amorphous InGaZnO4 (cooled at 3 K/ps), O atom (neighbours Ga at 1.83 Å (which has 4 O), Zn at 1.89 Å (3 O), Zn at 1.97 Å (4 O); 2.54 Å from the defect) at an O vacancy holding one H (charge -1; as H on metal; the missing O was bonded to 1 Ga and 2 Zn; nearest metals Ga at 1.8 Å, Zn at 2.0 Å, Zn at 2.7 Å, Ga at 3.0 Å and Ga at 3.3 Å) by LAK on r²SCAN geometries (remark: such values missed their lab check; a learned potential made the glass; metals trap two of the electrons, and in HSE06 such forms are almost never as stable as charge +1; includes a lasting rearrangement of the glass) → ¹⁷O C_Q 4.78 MHz, asymmetry parameter η of the electric field gradient tensor 0.61
H_O (one H on an O site) in amorphous In-Ga-Zn oxide with In:Ga:Zn = 1:1:2, site mean by HISS (remark: a learned potential made the glass; not checked against measurements; some of its traps are shallow in r2SCAN, and may ionise in a larger cell) → (+1/-1) thermodynamic transition level below the conduction band edge -0.29 eV, energy separation E<sub>C</sub> − E<sub>T</sub> for the +1/-1 transition, each charge state having made any downhill hop -0.40 eV
elemental tantalum (Ta) (Im-3m), under uniaxial tension along [111], all other stress components relaxed by r2SCAN (remark: the structure may change to another form before the highest stress) → length of the most stretched Ta–Ta bond at 9.4% tensile strain 3.129 Å, length of the most stretched Ta–Ta bond at 10% tensile strain 3.146 Å, length of the most stretched Ta–Ta bond at 12.5% tensile strain 3.218 Å, length of the most stretched Ta–Ta bond at 15% tensile strain 3.289 Å, length of the most stretched Ta–Ta bond at 17.5% tensile strain 3.361 Å, length of the most stretched Ta–Ta bond at 20% tensile strain 3.432 Å
m-zirconium(IV) oxide, vacancy-C pair (V<sub>O</sub>–C<sub>O</sub>), charge -1, spin 1/2, on the O site with 4 Zr at a mean 2.21 Å and the O site with 3 Zr at a mean 2.09 Å, about C1 symmetry, nucleus: Zr with 6 O at 2.10 to 2.30 Å and 1 C at 2.19 Å, 6.19 Å from the atom with the most spin by DD-PBE0 on HSE06 geometries → Voronoi atomic spin population ρ 0.015 electrons
(111)-oriented SrF<sub>2</sub> surface, reaction Sr(CH3)2* → Sr vacancy + Sr(CH3)2(g) at a top Sr atom (originally bonded to 7 F), periodic surface cell, 1.29 nm² in area by rev-vdW-DF2//r²SCAN+rVV10 (remark: not checked against measurements) → etch product desorption energy 5.39 eV
BCl<sub>3</sub> on B-precovered Mo(321) (23.4 B/nm²), slab area 1.11 × 10⁻¹⁴ cm² per cell by rev-vdW-DF2 (remark: the surface itself rearranges; the layer rearranges into a lower form than its reference; an adsorbed state may be short-lived; the layer has a lower arrangement that the search missed) → net Bader charge of the adsorbate -0.51 e, adsorption-induced work function change 0.07 eV, wavenumber of the stiffest harmonic adsorbate mode 803 cm-1
dissociation of adsorbed CoCl<sub>2</sub> into CoCl* and Cl* on Si-terminated CoSi<sub>2</sub>(111) by rev-vdW-DF2 (remark: this method missed its lab check) → transition-state energy relative to the adsorbed reactant 0.24 eV, transition-state energy referenced to the vapor-phase reactant -3.31 eV
titanium (Ti) (P6<sub>3</sub>/mmc), glide on (0001) with slip vector 1/3[1-100] by r2SCAN (remark: not checked against measurements; this method probably overstates the magnetism) → γ<sub>us</sub> (normal relaxation only) 462 mJ/m², u<sub>max</sub>/u<sub>slip</sub> on the γ-line, with relaxation only perpendicular to the slip plane 0.74, maximum restoring stress, relaxation along the plane normal only 6.68 GPa, GSFE at full slip (normal relaxation only) 343 mJ/m²